First-principles data

trigonal InPd6Gd2 (space group P-3m1, No. 164) | MACE-MPA-0 (machine-learned potential) | formation energy per atom: -0.74 eV per atom